Benchmark for Be (P63/mmc)

Density: calculated: r2SCAN+rVV10 1.9 g/cm³; DFT (r2SCAN) 1.89 g/cm³; DFT-PBEsol 1.905 g/cm³; DFT-PBE 1.89 g/cm³ | measured: 1848 kg/m³, or 1.848 g/cm³ (standard conditions); 1.85 g/cm³ (HCP, 298 K); 1.82 g/cm³ (hcp, 298 K)
Poisson's ratio: calculated: DFT (LDA) 0.053; revPBE 0.05; hybrid DFT (HSE06) 0.036; RPBE 0.05; DFT (r2SCAN) 0.039; revPBE+D3 0.033; LAK 0.034; optB86b-vdW 0.048; DFT-PBEsol 0.053; vdW-DF3-opt2 0.05; BLYP 0.059; DFT-PBE 0.057; PET-OMat-S (machine-learned potential) 0.109; PBE0 0.041 | measured: 0.08; 0.05 (293 K)
Thermal expansion at 300 K: calculated: DFT-PBEsol 10.01 10⁻⁶/K; PET-OMAD-S (machine-learned potential) 12.77 10⁻⁶/K; DFT (r2SCAN) 9.391 10⁻⁶/K; DFT-PBE 10.18 10⁻⁶/K | measured: 12 10⁻⁶/K (fibre); 11.6 10⁻⁶/K (wire)